Calculations on Al on Ga's site next to Si on Ga's site in InGaZnO4 (space group P2/m) (Ga and Zn ordered in rows, charge +1, C1 but nearly Cs symmetry) with RPBE at r²SCAN's lattice yield an average distance between the defect Si atom and 4 neighboring O atoms of 1.666 Å and an average distance between the defect Al atom and 4 neighboring O atoms of 1.792 Å.